Calculated properties

[r2SCAN+rVV10] hydroxylated m-HfO2(-111) with 2.3 terminal and 2.3 bridging OH groups per nm², band of the O-H stretch of OH bonded to Hf (one mode per cell) at the reacting site before the step O-H* + TiCl4 → O-TiCl3* + HCl, in-plane cell area of 1.3 nm² (remark: not checked against measurements): IIR per cell (E ⊥ surface) = 13 km/mol